Simulation summary

According to r2SCAN+U, Na3Cu2FeO6 (C2/m, monoclinic) has a highest vibration at Γ, without the longitudinal shift of 559 cm⁻¹, a share of the strongest infrared line in the strength of all of 40 %, a strength of the strongest infrared line of 2537 km/mol per formula unit, a strength per volume of all the infrared lines of 51.07 km/mol per Å³ and a frequency of the strongest infrared line of 368 cm⁻¹.
At the G0W0@r2SCAN, before the exciton level, LiCaMgSiN3 (C2/m, monoclinic) shows a theoretical band gap by G0W0, before the exciton of 4.76 eV.
At the GGA-PBEsol level, Sc7In3 (Immm, orthorhombic) (wavelength: 633, thickness: 10) shows a least plasma energy over polarisations of 1.80 eV, a ratio of the second-greatest to the greatest of the three principal plasma energies of 0.77, a reflectance at 633 nm of 50 %, a plasmonic quality −ε1/ε2 at 633 nm of 0.18, a lightness L* of 73 and a redness a* of 3.
At the r²SCAN level, Li2PdH2 (I4/mmm, tetragonal) shows a resistivity at 300 K of a square wire 8 nm wide in r2SCAN of 26.0 μΩ cm.
At the r²SCAN level, VFeCo4Ga2 (R-3m, rhombohedral) shows a bulk modulus of 196 GPa.
According to r²SCAN, FeCoSi (P-3m1, trigonal) has a density of 7.41 g/cm³, an energy above competing phases of 38 meV/atom, a cohesive energy of 5.04 eV/atom and a states at Fermi level of 0.21 per eV per atom.
At the PBE0 level, SrZn2O3 (Cmc21, orthorhombic) shows a formation energy of -2.0 eV per atom.
According to HSE, Sr2In2O5 (Pbcm, orthorhombic) has a theoretical least direct gap of 3.15 eV.